Simulation summary

According to r2SCAN, an O atom (bonded to 2 In and 2 Ga; 3.41 Å from the defect) at interstitial H (charge -1; as a hydroxyl; nearest metals Ga at 2.5 Å, In at 2.7 Å, Ga at 3.2 Å, In at 3.2 Å and Ga at 3.5 Å) in amorphous indium gallium zinc oxide with an atomic ratio of In:Ga:Zn = 2:2:1 (remark: such values missed their lab check; a learned potential made the glass; it may ionize in a larger cell; metals trap two of the electrons, and in HSE06 such forms are almost never as stable as charge +1; includes a lasting rearrangement of the glass) has a NQCC C_Q for ¹⁷O of 2.87 MHz and a quadrupolar asymmetry parameter ηQ of 0.17.

According to r2SCAN, an H atom (of a hydroxyl; nearest O at 1.005 and 1.63 Å; its O has Ga at 1.90 Å (which has 4 O), Zn at 1.99 Å (4 O), Zn at 2.19 Å (4 O)) at interstitial H (charge -1; as a hydroxyl; nearest metals Ga at 2.4 Å, Zn at 2.4 Å, Ga at 2.7 Å, Ga at 2.9 Å and Ga at 2.9 Å) in amorphous Ga-Zn oxide (Ga:Zn = 2:1) (remark: such values missed their lab check, which had only other elements; a learned potential made the glass; metals trap two of the electrons, and in HSE06 such forms are almost never as stable as charge +1; includes a lasting rearrangement of the glass) has a NQCC C_Q for ²H of 0.181 MHz and a quadrupolar asymmetry parameter ηQ of 0.04.

According to HSE06 on r²SCAN geometries, a Ga atom (bonded to 4 O at 1.84 to 1.98 Å) in a-InGaZnO₄ cooled at a rate of 3 × 10¹² K/s (defect-free quenched configuration #7) (remark: such values missed their lab check; a learned potential made the glass) has a quadrupole interaction constant C_Q of the ⁷¹Ga nucleus of 15.9 MHz.

According to HSE06 on r²SCAN geometries, an O atom (bonded to 1 In and 2 Ga; to 2 In and 2 Ga without the defect; 2.66 Å from the defect) at an O vacancy (charge 0; the missing O was bonded to 3 In and 1 Ga; nearest metals In at 2.1 Å, In at 2.1 Å, Ga at 2.2 Å, In at 2.4 Å and In at 2.6 Å) in amorphous In-Ga-Zn oxide (In:Ga:Zn = 3:1:1) (remark: such values missed their lab check; a learned potential made the glass; it may ionize in a larger cell) has a NQCC C_Q for ¹⁷O of 4.64 MHz.

At the ωB97M-V//ωB97X-D3(BJ) level, the gas-phase dissociative electron attachment e⁻ + SiF3(hfac) → SiF3⁻ + hfac (hfac: hexafluoroacetylacetonato) (remark: not checked against measurements) shows a thermodynamic energy threshold E_thr at 0 K of 2.17 eV.

According to r²SCAN+rVV10//rev-vdW-DF2, SiBrI₃(ads) on TiSi(210) (Si-term., b < c < a) (remark: the same calculation in rev-vdW-DF2 missed its lab check on binding energies; an adsorbate has partly split; some starts fell apart, so it may be short-lived) has a harmonic Gibbs free energy of adsorption at 10 Pa and 200 °C of -0.89 eV, a harmonic Gibbs free energy of adsorption at 10 Pa and 300 °C of -0.63 eV and a harmonic Gibbs free energy of adsorption at 10 Pa and 400 °C of -0.38 eV.

At the LDA level, wurtzite-type ZnO with magnesium substituted on 50% of the cation sites ((0001) film, -1% biaxial strain, Zn₂₄Mg₂₄O₄₈ SQS cell, homogeneous polarization switching via the h-BN-like structure) (remark: not checked against measurements) shows a ΔEsw (switching barrier) of 240.6 meV per formula unit and a ΔE between final and initial polarization states, E_final − E_initial, with dopants kept on their original sites of -0.1 meV per formula unit.

At the ωB97M-V//PBE0-D3(BJ) level, the gas-phase reaction SbI → Sb + I shows a bond strength as the dissociation enthalpy at T = 298 K of 192.7 kJ mol⁻¹, a Gibbs free energy of reaction at 298 K and 1 bar of 165 kJ mol⁻¹, a Gibbs free energy of reaction at 500 K and 1 bar of 146 kJ mol⁻¹ and a Gibbs free energy of reaction at 700 K and 1 bar of 128 kJ mol⁻¹.

At the r2SCAN level, t-Hf₀.₅Zr₀.₅O₂:Er (P42/nmc) with 6.25% Er on the cation sublattice and 1.56% charge-compensating V_O on the O sublattice (no applied stress, one SQS realization with cell contents Hf₁₅Zr₁₅Er₂O₆₃) (remark: the same calculation in r2SCAN+rVV10 missed its lab check) shows a total energy difference with respect to the polar Pca2_1 polymorph of 25.6 meV per formula unit.

At the r2SCAN level, Hf₀.₅Zr₀.₅O₂:Tb (Pca2₁, 12.5% cation-site substitution, 3.12% of O sites vacant for charge balance) (σ = 0, Hf₁₄Zr₁₄Tb₄O₆₂ SQS (one configuration), monodomain, direction 1 = longest axis, direction 3 = +P defined from the fluorite structure) (remark: not checked against measurements) shows an elastic tensor component C44 of 74 GPa, an elastic tensor component C55 of 57 GPa and an elastic tensor component C66 of 96 GPa.

According to PBE0-D3(BJ), the gas-phase reaction Zr(NMe2)4 → ZrH(NMe2)3 + MeN=CH2 has an absolute value of the TS imaginary frequency of 132 cm^-1, a TS C-H bond distance (cleaving bond) of 2.177 Å, a TS Zr-N bond distance (cleaving bond) of 2.504 Å and a Zr-H distance of the forming bond at the TS of 1.954 Å.

At the PBEsol on HSE06 geometries level, an Al–vacancy defect pair (AlZn–VZn) in wurtzite ZnO (charge +1, spin 1, about Cs symmetry, nucleus: O with 3 Zn at 1.89 to 1.91 Å, 3.47 Å from the atom with the most spin) shows an isotropic hyperfine interaction with the oxygen-17 nucleus of -4.41 MHz, a ¹⁷O anisotropic HFCC A_aniso (A∥ = A_iso + 2A_aniso) of -8.77 MHz, a quadrupolar coupling constant χ of oxygen-17 of 1.63 MHz and a spin density integrated over the atom's Voronoi cell of 0.128 electrons.

At the r²SCAN molecular dynamics level, one impact of a neutral 4 eV Xe atom on clean Pt(111) (target at 0 K, bombarded at 45° to the normal, line of incidence 0.92 and 1.05 Å from two Pt atoms in the top surface plane, depth zero at the highest host atom, negative on the vacuum side) (remark: one trajectory, not a mean) shows an E_kin,proj(t = 1.3 fs) of 4.05 eV, an E_kin,proj(t = 27.2 fs) of 4.08 eV, an E_kin,proj(t = 53.7 fs) of 4.11 eV, an E_kin,proj(t = 80.2 fs) of 4.05 eV, an E_kin,proj(t = 107.2 fs) of 3.72 eV and an E_kin,proj(t = 136.1 fs) of 2.66 eV.

At the HSE06 level, Ca6Cu2Sn7 (C2/m) (r2SCAN structure, axes b < c < a) shows a ratio λ/⟨σ⟩ of mean free path to direction-averaged conductivity (constant λ) of 29.0 ×10⁻¹⁶ Ω m².

According to r2SCAN, the Σ9 (110) twist grain boundary in fcc Ir (remark: not checked against measurements) has a work of separation W_sep to relaxed, clean crystal surfaces of 4.28 J m-2 and an energy per unit area to cleave the defect-free crystal along the boundary planes of 6.31 J m-2.

According to r²SCAN+rVV10, polar orthorhombic (Pca21) Hf0.5Zr0.5O2 with Y on 6.25% of the cation sites and compensating vacancies on 1.56% of the O sites ((111) film at +3% biaxial strain, one quasi-random Hf15Zr15Y2O63 cell) has a cell volume normalized per cation site of 34.95 Å3, a mean displacement of the anions along the polar axis from the cubic fluorite positions of 0.222 Å and an average in-plane stress (positive = tensile, negative = compressive) of 8.1 GPa.